Task: estimate the r²SCAN-D4//ωB97X-D3(BJ) result for the homogeneous gas reaction in which SiHCl3 and BBr3 swap ligands to yield SiHBrCl2 and BBr2Cl (remark: not checked against measurements).
Answer: reaction enthalpy at 298 K -4.3 kJ/mol

Q: What does HSE06 on r²SCAN+rVV10 geometries give for aluminum-doped HfO2 in the polar Pca2_1 phase, Al on 12.5% of cation sites with compensating V_O on 3.12% of O sites ((111) layer under equibiaxial strain of -2%, one Hf28Al4O62 special quasi-random cell, domain-wall-free polarization reversal through the tetragonal phase) (remark: a more distorted form of the stress-free polar phase is lower; the tetragonal structure is distorted)?
A: The calculated band gap (at the transition state) is 5.70 eV.

Task: estimate the transition-state theory on r²SCAN+rVV10 result for one Cl2 molecule in amorphous phase of TiSi2O6 (at one cell's bottleneck, in a ring of 4 Ti, 5 Si and 9 O atoms, centred 1.96 Å from the nearest atom of the undisturbed glass, closest contact Cl to O 2.65 Å) (remark: not checked against measurements; a learned potential made the glass; may hold only below about 10^3 Pa; for the intact gas, which may also react with the glass; uncertain by an order of magnitude or more; a real film may be far more permeable).
Answer: log10 of the permeability in mol/(m s Pa) (that cell's, dilute gas, 25 °C) -47.2

Q: What does r²SCAN+rVV10 give for a substrate-free HfO2 film with a thickness of 6 cation layers, cut parallel to the (010) plane of the polar Pca21 crystal (c-axis polarization, 3 H2O added to each side of the slab, in-plane cell area 26 Å²) (remark: this method missed its lab check; the bare film is only metastable)?
A: The energy change from the bare film (per H2O taken up, negative if favorable) is -1.578 eV.

Task: estimate the r²SCAN+rVV10 result for an IrO2(101)/PbZr0.5Ti0.5O3(001)/IrO2(101) capacitor (P4mm film, O-terminated electrodes) under short-circuit conditions (11 cation planes thick, ending in (Zr,Ti)O2, ordered alloy, rutile IrO2 strained to fit the film, abrupt single-domain model) (remark: not checked against measurements).
Answer: lower principal strain of the electrode to fit the film (positive if tensile) -5.9 % and higher principal strain of the electrode to fit the film (positive if tensile) 2.5 %

Task: estimate the DLPNO-CCSD(T)/CBS//B3LYP-D4 plus ωB97M-V/SMD solvation result for the aqueous cleavage of the Si-O bond of Si(OSiH3)F2-OSiH3 (a cluster model of SiO2) by F⁻ (3 further explicit waters, etchant at 1 mol/L, an alternative to the lowest path found, associative path) (remark: this method missed its lab check).
Answer: Gibbs energy barrier at 25 °C (largest rise from the reactants or any minimum reached first) 73.0 kJ/mol

Task: estimate the RPBE//rev-vdW-DF2 result for Al(CH3)2 adsorbed on Al/Sc-terminated Al3Sc(111) precovered with 2.5 acac per nm² (2.03 nm² cell, acac: acetylacetonate) (remark: the same calculation in rev-vdW-DF2 missed its lab check on clean surfaces; the clean surface's cell may differ in width; it binds differently on the clean surface).
Answer: change in adsorption energy from the clean surface (positive if weaker) -0.27 eV

Task: estimate the transition-state theory on r²SCAN+rVV10 result for one Ne atom on free-standing graphene with a trivacancy (remark: not checked against measurements; assumes that the spin changes freely; rough, by a factor of ten or more; no tunnelling).
Answer: log10 of the rate of crossing the barrier through the sheet in s⁻¹ (per opening, from the gas at 1 bar, 25 °C) -39.1, log10 of the prefactor for crossing the barrier through the sheet in s⁻¹ (per opening, from the gas at 1 bar, 25 °C) 5.6, log10 of the rate of crossing the barrier through the sheet in s⁻¹ (per opening, from the gas at 1 bar, 400 °C) -13.9 and log10 of the prefactor for crossing the barrier through the sheet in s⁻¹ (per opening, from the gas at 1 bar, 400 °C) 5.9

Task: estimate the r²SCAN+rVV10 result for the reaction O-H* + ZrCp(NMe2)3 → O-Zr(C5H5)(NMe2)2* + HNMe2 (first ligand exchange) on Si(100)-2×1 saturated with coadsorbed OH and H (one pair per dimer, all OH on one side of the row) (simulation cell of area 1.18 nm²) (remark: not checked against measurements).
Answer: adsorption energy before reaction (negative if bound) -1.09 eV, reaction energy (from the separated reactants to the separated products) -1.55 eV, reaction energy (from the separated reactants to the separated products, at the best site found) -1.79 eV, reaction energy (from the separated reactants to the adsorbed products, before desorption) -1.86 eV and desorption energy of the gaseous product 0.31 eV

Task: estimate the optB88-vdW on rev-vdW-DF2 geometries result for an ordered monolayer of the carboxylic acid C7H5F9O2 (R-COOH → RCOO* + H*, R = 1H,1H,2H,2H-perfluorohexyl, H* on a surface anion) on pristine (110) surface of rutile SnO2 (2-molecule cell, 3.11 molecules/nm²) (remark: not checked against measurements; sensitive to the slab's thickness).
Answer: reaction energy per molecule (from the uncoated surface and the gas, negative if favourable) -3.07 eV

Q: What does optB86b-vdW on r²SCAN geometries give for interstitial Pt in NbC [Fm-3m] (remark: not checked against measurements; it pushes an atom of C off its site)?
A: The solution energy (against bulk Pt) is 7.23 eV.

Q: What does HISS give for Cl on O's site in amorphous In-Ga-Zn oxide (In:Ga:Zn = 1:3:6) (at an O site originally bonded to In at 2.12 Å, Zn at 2.15 Å, In at 2.29 Å, In at 2.41 Å) (remark: a learned potential made the glass; not checked against measurements; one site in one model; includes a lasting rearrangement of the glass)?
A: The Fermi level, counted upwards from the conduction band minimum, at which the ion takes two electrons and parts into a neutral O vacancy and a distant ion (charge +1) is 0.63 eV.

Q: What does r²SCAN ΔSCF on r²SCAN+rVV10 geometries give for a surface Ru atom (bonded to 3 H and 9 Ru, and to C of the adsorbate; 0.3 Å above the adsorbate-free surface's top heavy atom) beside intact adsorbed CF3 on Ru(0001) with 1 ML of H in fcc sites (surface coverage 0.99 nm⁻²) (remark: its lab check passed, but had no case like this; at best metastable, as a reacted form is lower)?
A: The core-level Ru 3d5/2 binding energy (from the Fermi level, calibrated to one measured line) is 279.94 eV, the core-level Ru 3d5/2 binding-energy shift (relative to the substrate's own line) is -0.05 eV, the initial-state part of the Ru 3d5/2 shift (relative to the substrate's own line) is -0.15 eV and the final-state (screening) part of the Ru 3d5/2 shift (relative to the substrate's own line) is 0.10 eV.

Task: estimate the DD-r²SCAN + one-dimensional multiphonon theory with HSE06 coupling result for a Ni-for-Ti substitution (Ni_Ti) in tetragonal SrTiO3 [#140] (total magnetic moment 0 μB for q = 0 and 1 μB for q = -1) (remark: one charge is never the lowest (negative U); depends on the cell's size; may include a distortion of the host itself; other routes probably dominate; such values missed their lab check badly, and real capture can be far faster).
Answer: direct multiphonon capture cross-section at 300 K (hole capture at charge -1) 1.8e-15 cm²

Task: estimate the r2SCAN result for an O atom (bonded to 2 In and 2 Zn; 3.18 Å from the defect) at an O vacancy with one H 2.5 Å away (charge -1; as H on metal; the missing O was bonded to 4 In; the metals nearest to the vacant site are In at 1.6 Å, In at 1.9 Å, In at 2.4 Å, In at 2.6 Å and Zn at 3.6 Å) in In-Zn-O in the amorphous phase (In:Zn at. ratio 2:1) (remark: such values missed their lab check; a learned potential made the glass; it may ionize in a larger cell; metals trap two of the electrons, and in HSE06 such forms are almost never as stable as charge +1).
Answer: quadrupole coupling C_Q of ¹⁷O 1.13 MHz and field-gradient asymmetry η 0.68

Task: estimate the r2SCAN result for dissolved Ta in ZrSi2 [Cmcm] (rich limits set by the pure elements or spontaneous vacancies, ignoring other compounds) (remark: this method missed its lab check).
Answer: equilibrium activation energy of diffusion by Zr vacancies, from its most stable site (Zr-rich) 8.29 eV and equilibrium activation energy of diffusion by Zr vacancies, from its most stable site (Si-rich) 6.54 eV

Q: What does HISS give for O interstitial near the m-ZrO2(001)/a-SiO2 interface (3.6 Å into the monoclinic ZrO2 from interface 1, bonded to 1 O + 3 Zr at charge +2, bonded to 3 Zr at charge -2, Fermi level at the VBM of monoclinic ZrO2, against O2 molecules) (remark: one site in one model; includes a wider rearrangement of the stack; the defect moves or rebonds away from this site; its depth differs with its charge; not checked against measurements)?
A: The formation energy (charge -2) is 6.06 eV.

Task: estimate the RPBE//rev-vdW-DF2 result for PtF6 adsorbed on Si-terminated PtSi(011) (axes b < a < c) precovered with 17.7 Pt per nm² (A = 1.58 nm²) (remark: the same calculation in rev-vdW-DF2 missed its lab check on clean surfaces).
Answer: adsorption energy (negative if bound) -2.70 eV

Q: What does PBEsol ΔSCF on r²SCAN+rVV10 geometries give for a C atom (in CH3; bonded to 3 H, and to 3 Mo of the surface) of reacted SiMe3F (split into C2H6FSi (on Mo) and CH3 (on Mo)) on clean (110) surface of molybdenum (surface coverage 0.89 nm⁻²) (remark: its lab check passed, but had no case like this; other products may be lower)?
A: The core-level C 1s binding energy (from the Fermi level, calibrated to one measured line) is 284.29 eV.

Task: estimate the r2SCAN result for Ga/Lu co-substituted AlN in the layered hexagonal phase, kept flat, with cation-site fractions of 16.7% and 16.7%, respectively (no applied stress, one SQS realization with cell contents Al32Ga8Lu8N48) (remark: not checked against measurements).
Answer: energy relative to the wurtzite phase 247.2 meV per formula unit

Task: estimate the RPBE at r²SCAN's lattice result for a complex of the O self-interstitial and an interstitial H atom (O_i–H_i) in cubic Y2O3 (charge +1, C1 symmetry, local vibrational mode: the 2nd highest of 4, a bend or wag of H across its bond to O) (remark: the structure may be metastable in r2SCAN).
Answer: harmonic wavenumber 951 cm-1

Task: estimate the r2SCAN result for an interstitial F atom (F_i) in monoclinic ZrO2 (C1-symmetric defect with net charge -1).
Answer: bond length F-Zr (the shortest at the defect, 72-site cell, one k-point) 2.172 Å and net spin moment 0 μB

Task: estimate the HSE06 on r²SCAN geometries result for an O atom (bonded to 3 Ga; 3.76 Å from the defect) at interstitial H (charge +1; as a hydroxyl; nearest metals Ga at 2.4 Å, Zn at 2.6 Å, Ga at 2.7 Å, Ga at 2.9 Å and Zn at 3.0 Å) in a-In–Ga–Zn–O with cation ratio In:Ga:Zn = 1:3:2 (remark: such values missed their lab check; a learned potential made the glass).
Answer: quadrupole coupling C_Q of ¹⁷O 4.85 MHz

Q: What does LAK on r²SCAN geometries give for an O atom (bonded to 3 Ga; 2.73 Å from the defect) at an O vacancy (charge +2; the missing O was bonded to 3 Ga; nearest metals Ga at 1.8 Å, Ga at 2.3 Å, Ga at 2.4 Å, Ga at 2.5 Å and In at 3.5 Å) in In-Ga-O in the amorphous phase (In:Ga at. ratio 1:5) (remark: such values missed their lab check; a learned potential made the glass)?
A: The quadrupole coupling C_Q of ¹⁷O is 5.72 MHz.

Q: What does HSE06 at r²SCAN's lattice give for a complex of a N-for-As substitution and a Cu-for-Ga substitution (N_As–Cu_Ga) in zincblende GaAs [#216] (charge -2, C3v symmetry, local vibrational mode: the highest of 2, 2-fold degenerate)?
A: The harmonic wavenumber (64-site cell, one k-point) is 544 cm-1.

Q: What does ωB97M-V/SMD//B3LYP-D4 with 12 explicit outer waters and a learned potential's vibrations give for the aqueous conversion of [Cu(C6H5O)(H2O)2] (T-shaped, singlet, ligand bound by 1 phenolic O) to [Cu(C6H5O)(H2O)] (linear, singlet, ligand bound by 1 phenolic O) (balanced by liquid water; ligand, in any protonation state: phenolate) (remark: not checked against measurements; unsure by about 10 kJ/mol)?
A: The standard Gibbs energy change at 25 °C is 1.0 kJ/mol.

Task: estimate the r²SCAN+rVV10 result for a bilayer of WSSe (S-W-Se from the bottom) on WSSe (Se-W-S from the bottom) in AbA BcB stacking (at -4% biaxial strain, sites lettered from the bottom, anions in capitals) (remark: not checked against measurements).
Answer: electron transfer from the lower layer to the upper 1.56 ×10¹² cm⁻²

Q: What does HSE06 give for an O vacancy with added N near the interface of amorphous HfO2 on amorphous SiO2 (1.2 Å into the amorphous HfO2 from interface 1) (remark: one site in one model; the passivant doesn't stay bonded at the defect; includes a wider rearrangement of the stack; an unsure charge correction; this method missed its lab check)?
A: The transition level above valence band of amorphous HfO2 (+5/+2) is 1.65 eV.

Q: What does HSE06 give for a complex of a Zn vacancy and an In-for-Zn substitution (V_Zn–In_Zn) in wurtzite ZnO (total magnetic moment 2 μB for q = +1 and 1 μB for q = 0) (remark: the carrier changes its orbital on the way; such barriers missed their lab check, and real ones can be far lower)?
A: The Marcus capture barrier (electron capture at charge +1) is 0.71 eV, the classical capture barrier from the configuration-coordinate curves (hole capture at charge 0) is 0.02 eV and the Marcus capture barrier (hole capture at charge 0) is 0.02 eV.

Q: What does HISS give for a Si dangling bond (backed by two Si and one O) near the interface of SiO2 on Si0.75Ge0.25(001) strained to Si (0.7 Å into the Si0.75Ge0.25 from interface 2, total charge 0, reaction: Si-F → bare Si + F in a nearby bond) (remark: one path at one site in one model; a lower spin state wasn't relaxed; not checked against measurements)?
A: The forward barrier is 3.07 eV and the reverse barrier is 0.80 eV.

Task: estimate the PBEsol on HSE06 geometries result for Fe on Ga's site next to P on N's site in wurtzite GaN [P63mc] (charge 0, spin 5/2, about C3v symmetry, nucleus: N with 3 Ga at 1.94 Å and 1 Fe at 1.95 Å, 1.95 Å from the atom with the most spin, mean of 3 alike).
Answer: isotropic ¹⁴N hyperfine coupling a 3.40 MHz, axial ¹⁴N hyperfine coupling b (A∥ = a + 2b) 0.88 MHz, quadrupole coupling eQVzz/h of ¹⁴N -1.09 MHz and net spin on the atom (in its Voronoi cell) 0.197 electrons

Task: estimate the r²SCAN-D4/SMD//B3LYP-D4 with no outer waters and a literature proton hydration energy result for the aqueous half-reaction [GeCl2(OH)2(H2O)] + 2 e⁻ ⇌ [GeCl2(OH)2]²⁻ + H2O (remark: the same calculation in ωB97M-V/SMD missed its lab check; the method's mean absolute error on like measurements is 0.26 V).
Answer: standard reduction potential vs SHE -0.51 V